Simulation summary

Q: What does vdW-DF-cx give for the IrMnCrSi (110) surface (space group #216) (film thickness 4.1 Å)?
A: The density of states within about 0.2 eV of the Fermi level is 0.950 states/eV per atom, the spin polarisation near the Fermi level is 5.37 % and the largest spin moment on one atom is 4.030 μB.

Task: estimate the LDA result for the NiV (110) surface (space group #123) (film thickness 10.6 Å).
Answer: density of states within about 0.2 eV of the Fermi level 1.202 states/eV per atom

Q: What does rev-vdW-DF2 give for the Al₄La₃Ge₂ (010) surface (space group #12) (film thickness 8.6 Å)?
A: The density of states within about 0.2 eV of the Fermi level is 0.619 states/eV per atom.

Q: What does vdW-DF give for the Pt₂Ru₅ (010) surface (space group #71) (film thickness 7.6 Å)?
A: The density of states within about 0.2 eV of the Fermi level is 1.273 states/eV per atom.